Simulation summary

With r2SCAN on PBEsol geometries, we obtain for a random distribution of Ru on the Mo sublattice of cubic molybdenum (Im-3m) (3.0 for every 100 atomic sites of the perfect crystal) an estimated relative weight of Mo states in the Fermi-level PDOS of 92 % and an estimated relative weight of Ru states in the Fermi-level PDOS of 8 %.
With HSE06//r2SCAN+rVV10, we obtain for the removal of one surface atom as Si(g) on clean Si0.5Ge0.5(100)-p(2×2) with asymmetric dimers after uptake of 1.6 O/nm² (cell area 1.23 nm²) (remark: not checked against measurements; a rebuilt layer, which a real surface needn't reach; an upper bound; one random arrangement of the alloy) an E_removal (easiest site found, any ligands from the surface) of 6.22 eV.
With PBE0-D3(BJ)//ωB97X-D3(BJ), we obtain for the gas-phase protolysis Pt(MeCp)(CH3)3 + (CH3)3CNH2 → Pt((CH3)3CNH)(MeCp)(CH3)2 + CH4 (remark: the same calculation in ωB97M-V missed its lab check on activation energies) a Δ‡H at 298 K (singlet PES, referenced to separated reactants) of 172.3 kJ/mol.
With r²SCAN, we obtain for orthorhombic hafnia (Pca21) (polar orthorhombic phase (b < c < a), resolved shear on (001) in [010], other stresses zero) a stiffness of the softest long-wavelength acoustic mode at a shear strain of 10.5% of 48.3 GPa.
Calculations on an O atom (bonded to 4 In; 3.64 Å from the defect) at an O vacancy holding one H (charge +1; as H on metal; the missing O was bonded to 4 In; nearest metals In at 2.1 Å, In at 2.3 Å, In at 2.3 Å, In at 2.5 Å and In at 3.1 Å) in a-InGaZnO (In:Ga:Zn = 3:1:1) with r²SCAN (remark: such values missed their lab check; a learned potential made the glass) yield a nuclear quadrupole coupling constant C_Q of ¹⁷O of -1.59 MHz and an EFG asymmetry parameter η of 0.38.
With r2SCAN+rVV10, we obtain for the Ru/o-ZrO2/Ru stack in short circuit ((111)-oriented Pca2_1 film, (0001)-oriented metal) (6 cation planes thick, hcp Ru strained to fit the film, abrupt single-domain model, polarization counted from cubic fluorite, with 1 O added for each outermost cation at its top interface, polarized toward the top interface) (remark: the same calculation in HSE06 missed its lab check) an electron barrier height for polarization directed away from the interface of 1.63 eV, a Φn (P pointing toward the interface) of 2.15 eV, a p-type SBH (polarization away from the interface) of 2.75 eV and a Φp (P pointing toward the interface) of 2.23 eV.
Calculations on Se-doped BP (F-43m, 6.25% of P sites substituted, 2.7×10²¹ cm⁻³) (periodic arrangement of neutral dopant atoms, cell size and shape as in the undoped r2SCAN bulk) with r²SCAN (remark: not checked against measurements) yield a Δ_SOC(EF − EC) for the undoped host with rigid bands at the same electron concentration n of 0.000 eV.
Calculations on a surface Al atom (bonded to 9 Al, and to O of the adsorbate; 0.1 Å above the adsorbate-free surface's top heavy atom) beside reacted RuO4 (split into O3Ru (on Al) and O (on Al)) on bare Al(111) (coverage 0.91 per nm²) with PBEsol ΔSCF on r2SCAN+rVV10 geometries (remark: its lab check passed, but had no case like this; other products may be lower) yield an Al 2p3/2 binding energy (referenced to the Fermi level, calibrated to one measured line) of 73.17 eV and a ΔEB(Al 2p3/2) relative to the substrate line of 0.52 eV.
Calculations on polar orthorhombic HfO2 with Sn substituting for 6.25% of the cations ((001) thin film, in-plane biaxial strain +2%, one Hf30Sn2O64 quasirandom supercell, homogeneous ferroelectric switching along the Pbcm path in which O²⁻ penetrates the cation planes) with PBEsol (remark: the same calculation in r2SCAN+rVV10 missed its lab check; real films switch at far lower fields) yield an intrinsic Ec from the steepest slope of the path (forward) of 16.8 MV/cm and a backward intrinsic coercive field (maximum-slope estimate from the switching path) of 16.8 MV/cm.
With PBEsol ΔSCF on r2SCAN+rVV10 geometries, we obtain for a Zr atom (in C9H17N2Zr; bonded to 2 N and 5 C, and to N of the surface) of the adsorbed product of the step ZrCp(NMe2)3 → Zr(C5H5)(NMe2)2* + NMe2* on bare TiN(100) (coverage 0.86 per nm²) (remark: its lab check passed, but had no case like this; the program warned about the relaxation's electronic state; its calibration, in a metal, may not carry over; the product may have lower forms; less sure for a transition metal in a compound) a Zr 3d5/2 binding energy (referenced to the Fermi level, calibrated to one measured line) of 179.88 eV.
Calculations on 2D PbGeSe2 (SnS prototype), top Ge+Se, bottom Pb+Se (homogeneous ferroelectric switching, lattice constants fixed, s the path length over all atoms) with r2SCAN+rVV10 (remark: not checked against measurements) yield an E(s = 0.11 Å) − E_initial of 15.6 meV per 4-atom cell, an E(s = 0.23 Å) − E_initial of 56.2 meV per 4-atom cell, an E(s = 0.34 Å) − E_initial of 99.5 meV per 4-atom cell, an E(s = 0.47 Å) − E_initial of 141.4 meV per 4-atom cell, an E(s = 0.57 Å) − E_initial of 152.8 meV per 4-atom cell and an E(s = 0.71 Å) − E_initial of 132.9 meV per 4-atom cell.
With HISS, we obtain for a S_O center in HZO (Pc) (on the O sublattice with 2 Hf and 2 Zr neighbours, average bond length 2.19 Å, total magnetization 0 μB for q = +4 and 1 μB for q = +3, in a metastable structure at q = +3) (remark: it has rearranged away from the named sites; one charge is never the lowest (negative U); an unsure charge correction) a mass-weighted lattice relaxation ΔQ between the +4 and +3 charge states of 5.58 amu^½ Å and a peak atomic displacement for the +4/+3 charge-state pair of 0.72 Å.
Calculations on an O vacancy with added N near the interface of Al2O3 on As-terminated GaAs(001) (1.8 Å into the amorphous Al2O3 from interface 1, the upper As-terminated (001) face of GaAs against Al2O3) with r²SCAN (remark: one site in one model; shallow levels aren't counted) yield a lowest-energy charge state over the entire GaAs bandgap of -1 e.
Calculations on 2H-WSe2 (P63/mmc) with Te on 6.25% of the Se sites (2.0×10²¹ cm⁻³) (bulk layered crystal, periodic array of neutral dopants, at the undoped r2SCAN+rVV10 lattice, no spin-orbit coupling) with TASK on r2SCAN+rVV10 geometries (remark: not checked against measurements) yield an electron–dopant scattering potential (rms matrix element × cell volume) for states 1.10 Å⁻¹ apart and 0.03 eV from the band edge of 9 eV Å³.
Calculations on an O atom (in C2H6GaO3; bonded to O and Ga, and to Ga of the surface) of the adsorbed product of the step O-GaMe2* + O3 → O-GaMe(OOOMe)* (earlier: GaMe3 binds at O-H and loses Me as CH4) on OH-terminated β-Ga2O3(010) with 5.8 terminal and 5.8 bridging hydroxyls per nm² (adsorption density 0.73 nm⁻²) with r2SCAN+rVV10 (remark: the product may have lower forms) yield an interatomic distance between bonded O atoms of 1.47 Å, a bond length d(O-Ga) of 1.90 Å, a length of the O-Ga bond to the substrate of 2.10 Å and a z − z(top heavy atom of the adsorbate-free surface) of -0.3 Å.
With transition-state theory on HSE06//r2SCAN+rVV10 with r2SCAN+rVV10's prefactor, we obtain for an isolated Ga adatom on clean anatase TiO2(101) (remark: the same calculation in r2SCAN+rVV10 missed its lab check on barriers; the program warned about an electronic state) a jump rate per path along the easiest diffusion direction at 25 °C of 1.3e+08 s⁻¹, a jump rate per path along the easiest diffusion direction at 100 °C of 9.8e+08 s⁻¹, a jump rate per path along the easiest diffusion direction at 250 °C of 1e+10 s⁻¹ and a jump rate per path along the easiest diffusion direction at 400 °C of 3.6e+10 s⁻¹.
Calculations on an In atom (in CH3In; bonded to C, and to 3 Pt of the surface) of reacted InMe3 (split into CH3In (on Pt) and 2 × CH3 (on Pt)) on bare Pt(111) (coverage 0.94 per nm²) with r2SCAN ΔSCF on r2SCAN+rVV10 geometries (remark: its lab check passed, but had no case like this; its calibration, in a metal, may not carry over; other products may be lower) yield an In 3d5/2 binding energy (referenced to the Fermi level, calibrated to one measured line) of 443.87 eV.
With HSE06, we obtain for the Si_Al–B_Al complex in 2H-aluminum nitride (charge 0, spin 1/2, about C1 symmetry, nucleus: B with 3 N at 1.59 Å and 1 Al at 2.46 Å, part of the defect and with the most spin) a ¹¹B nuclear quadrupole coupling eQV_zz/h of 0.16 MHz, a N↑ − N↓ in the atom's Voronoi cell of 0.475 electrons, a Ns↑ − Ns↓ in the atom's PAW sphere of 0.030 electrons and a local p-channel spin population (PAW-sphere projection) of 0.235 electrons.
With LAK ΔSCF on r2SCAN geometries, we obtain for an O atom (neighbours Ga at 1.84 Å (which has 5 O), Ga at 1.94 Å (5 O), Ga at 2.16 Å (4 O); 2.45 Å from the defect) at an O vacancy holding two H (charge 0; as two H on metals; the missing O was bonded to 3 Ga; nearest metals Ga at 1.9 Å, Ga at 2.3 Å, Ga at 2.7 Å, Ga at 3.0 Å and Ga at 3.3 Å) in amorphous In-Ga oxide (In:Ga = 1:2) (remark: not checked against measurements; a learned potential made the glass; includes a lasting rearrangement of the glass) a ΔEB(O 1s) with respect to the pristine-film O average of -0.39 eV.
Calculations on the band of the torsion of CH3 bonded to C (mixed with the skeletal bend at N bonded to two C and Si; one mode per cell) at the reacting site before the step O-H* + O-SiH2(NEt2)* → (O)2SiH2* + HNEt2 (earlier: SiH2(NEt2)2 binds at O-H and loses NEt2 as HNEt2) on a-InGaZnO4 (6.9 OH/nm²) (simulation cell of 1.2 nm²) with rev-vdW-DF2 (remark: not checked against measurements; one small patch, and a learned potential made the glass) yield an out-of-plane IR intensity per cell of 0.0 km/mol.
With r²SCAN, we obtain for Si3Ge (P-4m2) with V on 6.25% of the Ge sites (7.5×10²⁰ cm⁻³) (ordered alloy, periodic array of neutral dopants, at the undoped r2SCAN lattice, site symmetry -42m) (remark: not checked against measurements) an average first-shell distance around vanadium of 2.437 Å, a V off-center displacement of 0.00 Å, a total magnetic moment per dopant of 1.07 μB and an avg. NN bond length of the replaced host atom (undoped) of 2.396 Å.
Calculations on a Zn atom (bonded to 4 O; 3.53 Å from the defect) (the lower in coupling of 2 such) at an O vacancy (charge 0; the missing O was bonded to 3 In; nearest metals In at 1.9 Å, In at 2.0 Å, In at 2.6 Å, Ga at 2.7 Å and Ga at 3.2 Å) in a-InGaZnO (In:Ga:Zn = 2:1:3) with HSE06 on r2SCAN geometries (remark: such values missed their lab check; a learned potential made the glass) yield a ⁶⁷Zn NQCC (C_Q) of 25.5 MHz.
With r2SCAN+rVV10//rev-vdW-DF2, we obtain for Si3H8(ads) → SiH3SiH2SiH2(ads) + H(ads) on iPr-dad-precovered (0.6 nm⁻²) Ni/Si-terminated NiSi(111) (1.54 nm² cell, iPr-dad: 1,4-diisopropyl-1,4-diazabutadiene) (remark: the same calculation in rev-vdW-DF2 missed its lab check on clean surfaces' barriers; an adsorbed state may be short-lived; getting through the layer probably has a higher barrier; no saddle, as the path falls straight to the products; the top lies below the separated reactants or products) a proposed-path barrier height above the adsorbed initial state of -0.27 eV.
With HSE06-D3(BJ)//r2SCAN+rVV10 with a ωB97M-V cluster correction, we obtain for the reaction Ta-O-H* + SiH3(NiPr2) → Ta-O-SiH3* + HNiPr2 (next cycle's ligand exchange; following O-H* + TaCl5 → O-TaCl4* + HCl and then O-TaCl4* + H2O → O-TaCl3(OH)* + HCl and then O-TaCl3(OH)* + H2O → O-TaCl2(OH)2* + HCl and then O-TaCl2(OH)2* + H2O → O-TaCl(OH)3* + HCl and then O-TaCl(OH)3* + H2O → O-Ta(OH)4* + HCl; the grafted Ta is bonded to one O and one OH of the surface) on α-cristobalite SiO2(101) with a single-silanol surface concentration of 4.9 × 10¹⁴ cm⁻² (simulation cell of area 1.63 nm²) (remark: not checked against measurements) a binding energy of the reactant to the surface (negative if bound) of -0.92 eV, a reaction energy from separated reactants to separated products of -0.92 eV, a reaction energy from isolated reactants to adsorbed products (before desorption) of -1.48 eV and a ΔE_des (gaseous product) of 0.55 eV.
Calculations on the first TS on the Hf–O cleavage pathway for attack of HF together with H3O⁺ on the HfO2 model cluster HfF3-OHf(OH)3 in water (3 further explicit waters, etchant at 1 mol/L, its parts already together, a path on which the metal first binds the new group; at this point: Hf-F forms) with ωB97M-V/SMD//B3LYP-D4 yield a bond order (Wiberg) of the Hf–O linkage to the departing fragment of 0.49, a partial charge on the central Hf from IAO population analysis of 1.90 e, an IAO charge on the leaving O of -0.80 e and a WBI of the forming Hf–F bond of 0.10.
Calculations on an O atom (bonded to 1 In and 2 Ga; 3.37 Å from the defect) at an O vacancy (charge 0; the missing O was bonded to 2 In, 1 Ga and 1 Zn; nearest metals Zn at 1.5 Å, Ga at 1.7 Å, In at 2.2 Å, In at 2.7 Å and In at 3.2 Å) in a-InGaZnO (In:Ga:Zn = 3:2:1) with HSE06 on r2SCAN geometries (remark: such values missed their lab check; a learned potential made the glass) yield a nuclear quadrupole coupling constant C_Q of ¹⁷O of 6.19 MHz.
Calculations on Zr at the Σ13 (431)[-111] symmetric tilt grain boundary in fcc Cu (one solute atom per 0.98 nm²) with r²SCAN (remark: not checked against measurements) yield a surface segregation energy from a substitutional site in bulk Cu, solute at its most stable site on either fracture surface (negative if bound) of -0.52 eV.
Calculations on Rh migration by the vacancy mechanism in Ti (P63/mmc) (on Ti's site, paired with a vacancy of Ti) with PBEsol on r2SCAN geometries (remark: the same calculation in r2SCAN missed its lab check on differences between solutes; a lower path may be missing) yield an activation energy of diffusion with equilibrium vacancies of 2.72 eV and an activation energy of diffusion at a fixed vacancy concentration of 0.50 eV.
Calculations on interstitial hydrogen in amorphous indium silicon oxide (In:Si = 5:1) (Δμ = 0 relative to ½H2, EF = CBM, sample 2 with 155 atoms) with r²SCAN (remark: a learned potential made the glass; not checked against measurements) yield a formation energy of the energetically most favourable site, charge +1 of -1.48 eV and an E_form at the most stable site (q = -1, hydride only for q = -1) of 0.58 eV.
With PBE0-D3(BJ)/SMD//B3LYP-D4, we obtain for the Ti–O bond-breaking reaction between HF2⁻ and TiF3-OSi(OH)3 (titanium silicate in the cluster approximation) under aqueous conditions (3 additional explicit water molecules, 1 M etchant, pathway in which the metal first binds the incoming group) (remark: this method missed its lab check; the change with temperature is unreliable; the metal has fewer neighbors than in many solids, so may react far more easily than its film; the metal may hold too few waters; ωB97M-V's barriers on metals are below measured ones; forms with a further bridge, which can be much lower, were left out) a log10 of the reaction rate per bond in 1/s from the Eyring equation at 80 °C with 1 M etchant of 7.9.
With ωB97M-V/SMD//B3LYP-D4 with 12 explicit outer waters and a learned potential's vibrations, we obtain for the aqueous conversion of [Cd(C2H4NO2)(OH)(H2O)3] (octahedral, singlet, ligand bound by 1 amine N and 1 carboxyl O) to [Cd(C2H4NO2)(OH)(H2O)2] (trigonal bipyramidal, singlet, ligand bound by 1 amine N and 1 carboxyl O) (balanced by liquid water; ligand, in any protonation state: glycinate) (remark: not checked against measurements; unsure by about 10 kJ/mol) a standard Gibbs free energy change at 25 °C of 27.0 kJ/mol.
Calculations on CH3F on the mixed cobalt/silicon-terminated CoSi2 (110) surface with rev-vdW-DF2 yield a r(C–H) within the adsorbate of 1.10 Å and a r(C–F) within the adsorbate of 1.42 Å.